formula & method & mean atoms-in-molecules (AIM) charge on Nd [e] & mean atoms-in-molecules (AIM) charge on O [e] & mean atoms-in-molecules (AIM) charge on H [e] \\
\hline
hexagonal Nd(OH)3 & DFT-r2SCAN & 2.30 & -1.31 & 0.54 \\